Formula	System	Method	Remark	Result
bare Mo(110)	reaction Ru(tmm)(CO)3 → Ru(tmm)(CO)2* + CO* (Ru(tmm)(CO)3 = tricarbonyl(trimethylenemethane)ruthenium) at a full inhibitor layer of acetic acid (bound by AcOH → C2H3O* + O* + ½ H2; 3.9 per nm²), less one molecule per cell,, 1.54 nm² cell, gas at 10 Pa	transition-state theory on r2SCAN+rVV10	not checked against measurements; from a constrained structure, not a true saddle; the inhibitors move aside, over an unknown barrier; the top is only an upper limit; the top may be a constrained point on the way into the layer; with estimated vibrations	log10 of the net rate per site in s⁻¹ at 150 °C, ignoring competing reactions -9.8; log10 of the net rate per site in s⁻¹ at 250 °C, ignoring competing reactions -8.4; log10 of the net rate per site in s⁻¹ at 350 °C, ignoring competing reactions -7.5
pristine Rh(111)	reaction RuO4 → RuO3* + O*, simulation cell cross-section 0.99 nm²	RPBE//r2SCAN+rVV10	not checked against measurements; its electronic state is in doubt; r2SCAN+rVV10's magnetism here may be an artefact	annealed-surface reaction energy, separated reactants to adsorbed products -1.92 eV
clean TiN(100) surface	reaction Mo(CO)6 → Mo(CO)5* + CO* at a full inhibitor layer of (dimethylamino)dimethyl(octyl)silane (bound by SiMe2(nOct)(NMe2) → SiC12H28N* + ½ H2; 1.1 per nm²), simulation cell cross-section 1.78 nm²	r2SCAN+rVV10	not checked against measurements; from a constrained structure, not a true saddle	ΔETS (vs. separated reactants) -0.91 eV; activation energy from the adsorbed state 0.28 eV; ETS(inhibited) − ETS(uninhibited), each at its best site 0.17 eV
pristine W(110)	MoF6 adsorbed on a full inhibitor layer of ethanol (bound by EtOH → C2H5O* + ½ H2; 6.7 per nm²), simulation cell cross-section 1.48 nm²	transition-state theory on optB88-vdW//r2SCAN+rVV10	not checked against measurements; it binds more strongly between the inhibitors; the adsorbed precursor is ionized, so this holds only at about one per cell; with estimated vibrations	Arrhenius activation energy Ea,des for desorption of the intact molecule, T = 400 °C 1.66 eV; log10 of the rate coefficient for molecular desorption in s⁻¹ at 250 °C -0.7; log10 of the rate coefficient for molecular desorption in s⁻¹ at 400 °C 2.9; log10 of the rate coefficient for molecular desorption in s⁻¹ at 550 °C 5.1
SiO2(101) (α-cristobalite, 4.9 single SiOH/nm²)	reaction Ru(tmm)(CO)3 → Ru(tmm)(CO)2* + CO (Ru(tmm)(CO)3 = tricarbonyl(trimethylenemethane)ruthenium), simulation cell cross-section 1.63 nm²	r2SCAN+rVV10	-	transition-state Bader charge of the reacting O atom -1.47 e; transition-state Bader charge of the reacting Ru atom 0.86 e; transition-state Bader charge of the reacting C atom 1.12 e
dimerized Si(100)-(2×1) surface saturated with one H atom per dimer atom	reaction Si-H* + Mo(NtBu)2(NMe2)2 → Si-NMe2* + MoH(NtBu)2(NMe2) (Mo(NtBu)2(NMe2)2 = bis(tert-butylimido)bis(dimethylamido)molybdenum), supercell area 2.36 nm², p_gas = 10 Pa	transition-state theory on rev-vdW-DF2//r2SCAN+rVV10	this method missed its lab check on sticking probabilities; a lower path may exist; with estimated vibrations	log10 of the net rate per site in s⁻¹ at 150 °C, ignoring competing reactions -6.3; log10 of the net rate per site in s⁻¹ at 250 °C, ignoring competing reactions -5.6; log10 of the net rate per site in s⁻¹ at 350 °C, ignoring competing reactions -5.0; log10 of the net rate per site in s⁻¹ at 450 °C, ignoring competing reactions -4.6
amorphous HfO2 with 6.7 F per nm²	tricarbonyl(trimethylenemethane)ruthenium adsorbed, 1.19 nm² cell, gas at 10 Pa	transition-state theory on ωB97M-V//r2SCAN+rVV10	not checked against measurements; one patch of a glass that a learned potential made; the slab has a lower form	log10(equilibrium coverage) of the molecularly adsorbed species at 250 °C, as a fraction of sites and with reactions neglected -4.1
pristine Ru(0001)	reaction Ru(tmm)(CO)3 → C7H5O3Ru* + H* (by C-H scission; Ru(tmm)(CO)3 = tricarbonyl(trimethylenemethane)ruthenium) at a full inhibitor layer of 1,3-dimethylimidazol-2-ylidene (bound by IMe → C5H7N2* + ½ H2; 3.8 per nm²), less one molecule per cell,, simulation cell cross-section 1.57 nm²	r2SCAN+rVV10	not checked against measurements; the top may be a constrained point on the way into the layer	ΔETS (vs. separated reactants) -0.23 eV; activation energy from the adsorbed state 0.64 eV
bare Cu(111)	reaction [C6H6N]* + Ir(MeCp)(chd) → MeCp* + [C6H6N]Ir(chd) (Ir(MeCp)(chd) = (1,3-cyclohexadiene)(methylcyclopentadienyl)iridium) at a full inhibitor layer of aniline (bound by aniline → C6H6N* + ½ H2; 5.4 per nm²), less one molecule per cell,, 1.48 nm² cell	optB88-vdW//r2SCAN+rVV10	not checked against measurements	reaction energy to the adsorbed products, relative to the separated reactants 0.75 eV; overall reaction energy, separated reactants to separated products 2.30 eV
amorphous WO3 with 4.1 OH per nm² (a model of tungsten's native oxide), carrying the product of O-H* + Ru(acac)2(CO)2 → O-Ru(acac)(CO)2* + Hacac	reaction Ru(acac)(CO)2* + H2 → RuH(CO)2* + Hacac, simulation cell cross-section 1.46 nm²	r2SCAN+rVV10	not checked against measurements; a lower path may exist; one patch of a glass that a learned potential made; the precursor's own reaction is doubtful	activation energy from the adsorbed state 1.51 eV; ΔETS (vs. separated reactants) 1.43 eV
amorphous Si3N4 with 4.3 NH2 and 4.3 NH per nm²	reaction N-[C6H12BO2]* + Hf(NMe2)4 → N-Hf(NMe2)3* + [C6H12BO2]NMe2 (Hf(NMe2)4 = tetrakis(dimethylamido)hafnium) at a full inhibitor layer of pinacolborane (bound by HBpin + H* → BC6H12O2* + H2; 1.7 per nm²), less one molecule per cell,, 1.16 nm² cell, gas at 10 Pa	transition-state theory on HSE06-D3(BJ)//r2SCAN+rVV10	not checked against measurements; crowded by its periodic images; its edge-sharing tetrahedra may be unusually reactive; one patch of a glass that a learned potential made; the slab has a lower form; with estimated vibrations	log10 of the first-order rate constant for reaction of the adsorbed species, in s⁻¹, at 250 °C -11.8
bare Ru(0001) versus amorphous Si3N4 with surface densities of 4.3 nm⁻² NH2 and 4.3 nm⁻² NH	initial uptake of tris(acetylacetonato)iridium with no inhibitor, p_precursor = 10 Pa	transition-state theory on optB88-vdW//r2SCAN+rVV10 (no better than guessing on published processes)	r2SCAN+rVV10 missed its lab check on sticking probabilities; first steps on ideal surfaces, not a film's selectivity; one patch of a glass that a learned potential made; the slab has a lower form; this approach missed its lab check on selectivity; uptake on Ru(0001) may be too high	log10 of the uptake selectivity for Ru(0001) over Si3N4 (ratio of rates) at 150 °C 13.7; log10 of the uptake selectivity for Ru(0001) over Si3N4 (ratio of rates) at 250 °C 12.5; log10 of the uptake selectivity for Ru(0001) over Si3N4 (ratio of rates) at 350 °C 11.6
H/Si0.5Ge0.5(100)-(2×1) (two H per dimer, one on each atom)	Si3H8 adsorbed, supercell area 1.22 nm², p_gas = 10 Pa	transition-state theory on r2SCAN+rVV10	not checked against measurements; one random arrangement of the alloy	log10(equilibrium coverage) of the molecularly adsorbed species at 250 °C, as a fraction of sites and with reactions neglected -9.3
amorphous MoO3 with 4.1 OH per nm² (a model of molybdenum's native oxide)	reaction [C6H5N]H* + Ru(EtCp)2 → [C6H5N]Ru(EtCp)* + EtCpH (Ru(EtCp)2 = bis(ethylcyclopentadienyl)ruthenium) at a full inhibitor layer of aniline (bound by aniline + OH* → C6H6N* + H2O; 2.7 per nm²), less one molecule per cell,, 1.46 nm² cell	HSE06-D3(BJ)//r2SCAN+rVV10	not checked against measurements; one patch of a glass that a learned potential made; other bonds change too	overall reaction energy, separated reactants to separated products -0.11 eV
pristine Pt(111)	reaction C4H9S* + H2O → BuSH + OH* at a full inhibitor layer of butanethiol (bound by BuSH → C4H9S* + ½ H2; 5.4 per nm²), supercell area 1.67 nm², p_gas = 10 Pa	transition-state theory on r2SCAN+rVV10	this method missed its lab check on layers' densities and losses; the reference surface relaxed to a lower form	Arrhenius activation energy of the reaction from the adsorbed state at 250 °C 1.82 eV; log10 of the attempt frequency for reaction from the adsorbed state in s⁻¹ at 250 °C 12.1; log10 of the first-order rate constant for reaction of the adsorbed species, in s⁻¹, at 250 °C -5.5; log10 of the back-reaction rate constant in s⁻¹ at 250 °C 12.5; log10 of the reaction probability at 250 °C -19.2
wurtzite CoO(0001) with 5.7 bridging OH per nm² (a model of cobalt's native oxide), carrying the product of O-H* + RuCpEt(CO)2 → O-RuEt(CO)2* + CpH	reaction RuEt(CO)2* + H2 → RuH(CO)2* + C2H6, 1.40 nm² cell	HSE06-D3(BJ)//r2SCAN+rVV10	not checked against measurements; a higher saddle may lie on the way	activation energy from the adsorbed state 0.51 eV; ΔETS (vs. separated reactants) 0.38 eV
product state of O-H* + MoO2Br2 → O-MoO2Br* + HBr on hydroxylated monoclinic ZrO2(-111) (4.5 bridging OH nm⁻²)	reaction MoO2Br* + H2 → MoHOBr(OH)*, simulation cell cross-section 1.33 nm²	r2SCAN+rVV10	-	transition-state Bader charge of the reacting Mo atom 2.57 e; transition-state Bader charge of the reacting O atom -1.09 e